Computed values

In3AlAs3Sb [Pmm2], neutral In monovacancy (next to 3 As and 1 Sb), 32-atom cell, chemical potentials of the pure elements by r2SCAN+D4 → formation energy 3.62 eV
WCo2Pt [I-4m2], neutral Co monovacancy (site 2 of 2), 36-atom cell, chemical potentials of the pure elements by r2SCAN → formation energy 1.89 eV
In2Ga2SnO8 [C2/m], neutral O vacancy (next to 1 In and 2 Sn), 39-atom cell, from the pure elements by MACE-MPA-0 (machine-learned potential) (remark: doubtful: it relaxed to a cell whose proportions differ from the given one's by over 8%) → formation energy 4.02 eV
Ga5AlP3Sb3 [Pmm2], neutral antisite Al on the P sublattice (site 3 of 3), 24-atom cell, chemical potentials of the pure elements by r2SCAN+D4 (remark: doubtful: it includes the strain energy of another functional's geometry) → formation energy 3.17 eV
Ti5In3 [P63/mcm], neutral N in an interstitial position, 32-site supercell, μ_In at the In-rich limit by LDA (remark: doubtful: it includes the strain energy of another functional's geometry) → formation energy -5.16 eV
SnZnGe2O6 [R3], neutral O monovacancy (2-fold site), 40-atom cell, chemical potentials of the pure elements by SevenNet-l3i5 (machine-learned potential) (remark: doubtful: a label or description may not fit the structure that was computed) → formation energy 1.24 eV
Ni6Sb [P4/mmm], neutral Ni-on-Sb antisite, 28-atom cell, Sb-rich by r2SCAN+rVV10 → formation energy 1.69 eV
RbMg4Sb3 [R-3m], neutral Rb monovacancy, 32-atom cell, chemical potentials of the pure elements by PBEsol → formation energy 2.42 eV
Y6RuGa2 [P31m], neutral antisite Ru on the Ga sublattice, 27-atom cell, chemical potentials of the pure elements by PBEsol → formation energy 1.01 eV
Ir3Pt [I4/mmm], neutral C in an interstitial position, 32-site supercell, μ_Pt at the Pt-rich limit by TM → formation energy 2.20 eV
Pt4Ni3Cu9 [Amm2], neutral Ni monovacancy (next to 7 Cu, 1 Ni and 4 Pt), 32-atom cell, chemical potentials of the pure elements by PET-OMat-S (machine-learned potential) → formation energy 1.01 eV
Sc3Ag4Ge2 [P31m], neutral N in an interstitial position, 27-atom cell, chemical potentials of the pure elements by r2SCAN → formation energy -0.46 eV
PbSe3 [Pnma], neutral Se monovacancy (2-fold site), 32-site supercell, μ_Pb at the Pb-rich limit by r2SCAN+rVV10 → formation energy 0.44 eV
Cd4S3Se [Pm], neutral Cd monovacancy (site 2 of 4), 32-atom cell, chemical potentials of the pure elements by optB88-vdW (remark: doubtful: it includes the strain energy of another functional's geometry) → formation energy 3.82 eV
Ti2TaNbC4 [Pmmm], neutral antisite Ta on the Ti sublattice, 32-atom cell, chemical potentials of the pure elements by HSE06 (remark: doubtful: it includes the strain energy of another functional's geometry) → formation energy 0.58 eV
TiSnTaS6 [Cm], neutral Sn self-interstitial, 27-atom cell, chemical potentials of the pure elements by r2SCAN-L (remark: doubtful: it includes the strain energy of another functional's geometry) → formation energy 1.37 eV
Mo5Pt4 [I4/mmm], neutral Pt vacancy, 27-atom cell, Mo-rich by r2SCAN+SOC (remark: doubtful: it includes the strain energy of another functional's geometry) → formation energy 2.70 eV
Ga4NP2As [Pmm2], neutral Ga vacancy (next to 4 P), 32-atom cell, from the pure elements by PET-MAD-S 1.6 (machine-learned potential) → formation energy 4.19 eV
La6SnO12 [R-3], neutral La vacancy, 38-atom cell, from the pure elements by r2SCAN → formation energy 15.01 eV
Zr2PtPdCu2In2 [P-4m2], neutral antisite In on the Pd sublattice, 32-atom cell, chemical potentials of the pure elements by r2SCAN → formation energy 1.98 eV
Cd7ZnS2Se6 [Pm], neutral S monovacancy (next to 4 Cd), 32-atom cell, chemical potentials of the pure elements by r2SCAN+SOC (remark: doubtful: it includes the strain energy of another functional's geometry) → formation energy 3.04 eV
Ga7AlTe4Se4 [P3m1], neutral Ga vacancy (site 6 of 7), 48-atom cell, from the pure elements by HSE06+D3(BJ) (remark: doubtful: it includes the strain energy of another functional's geometry) → formation energy 2.19 eV
MoMnNi14 [P4/mmm], neutral antisite Mn on the Ni sublattice (site 5 of 5), 32-atom cell, chemical potentials of the pure elements by PBEsol → formation energy 0.02 eV
LaBi2O4I [P4/mmm], neutral Xe interstitial, 32-atom cell, from the pure elements by SevenNet-0 (machine-learned potential) → formation energy 4.67 eV